Task: estimate the rev-vdW-DF2 result for CH3CH2C(O)CHCHCHCH* dissociation to CH3CHC(O)CHCHCHCH* + H* at the (111) surface of iridium (remark: this method missed its lab check).
Answer: activation energy (Ea) relative to the adsorbed reactant state 0.49 eV